Computed values

F6Na2Sn [P42/mnm, #136]
functional: HSE
theoretical energy band gap: 7.7 eV

icosahedral boron arsenide (AsB6)
functional: r2SCAN, of the electrons alone, at long wavelengths
refractive index n: 2.721
optical birefringence: 0.026

MgS4Zn3 [P-43m, #215]
functional: derived from HSE06, and from the study of doping limits (r2SCAN+rVV10, against HSE06's band edges)
doping-limit window width: 3.51 eV

PrNb2Ir2 [I4/mmm]
functional: r²SCAN
remark: 4f moments left out
net magnetic moment μ: 0.0 μB/atom

BiMg3Sb [P3m1, #156]
functional: r²SCAN
shear modulus G: 18 GPa
elastic modulus: 47 GPa

CdO6Sr2W [P21/c, #14]
functional: r²SCAN
mass density: 6.90 g/cm^3
decomposition energy ΔEd (compound minus competing phases): -6 meV atom⁻¹
cohesive energy (E_coh): 5.60 eV/atom

NiAs-type BiNi
functional: r²SCAN
formation energy: 0.0 eV/atom
measured: formation enthalpy = -7.8 kJ/mol

K2O8S2Sn [R-3m, #166]
functional: r²SCAN
formation energy: -1.8 eV/atom